First-principles data

| Formula | Space group | Theory | Result |
|---|---|---|---|
| VCr3 | Fm-3m | DFT (r2SCAN) | V-3d N(E_F) per eV per V atom 0.85; Cr-3d N(E_F) per eV per Cr atom 0.35 |
| ScAu3 | Pmmn | DFT (r2SCAN) | Sc-3d N(E_F) per eV per Sc atom 0.67; Au-5d N(E_F) per eV per Au atom 0.064 |
| La2Pd5Sn3 | Ibam | DFT (r2SCAN) | La-5d N(E_F) per eV per La atom 1.03; La-4f N(E_F) per eV per La atom 0.10; Pd-4d N(E_F) per eV per Pd atom 0.28; Sn-5s N(E_F) per eV per Sn atom 0.052; Sn-5p N(E_F) per eV per Sn atom 0.74 |
| Sr2Cu5Ge3 | Ibam | DFT (r2SCAN) | Sr-4d N(E_F) per eV per Sr atom 0.41; Cu-3d N(E_F) per eV per Cu atom 0.12; Ge-4s N(E_F) per eV per Ge atom 0.035; Ge-4p N(E_F) per eV per Ge atom 0.52 |
| Ti4IrZn3 | P4/mmm | DFT (r2SCAN) | Ti-3d N(E_F) per eV per Ti atom 0.90; Ir-5d N(E_F) per eV per Ir atom 0.42; Zn-3d N(E_F) per eV per Zn atom 0.012 |
| CrMn2B6 | Immm | DFT (r2SCAN) | Cr-3d N(E_F) per eV per Cr atom 0.43; Mn-3d N(E_F) per eV per Mn atom 0.19; B-2p N(E_F) per eV per B atom 0.019 |
| HfNbMn2 | I4/mmm | DFT (r2SCAN) | Hf-5d N(E_F) per eV per Hf atom 0.47; Nb-4d N(E_F) per eV per Nb atom 0.70; Mn-3d N(E_F) per eV per Mn atom 0.25 |
| Sr3Au4Al4 | Immm | DFT (r2SCAN) | Sr-4d N(E_F) per eV per Sr atom 0.48; Au-5d N(E_F) per eV per Au atom 0.059; Al-3p N(E_F) per eV per Al atom 0.36 |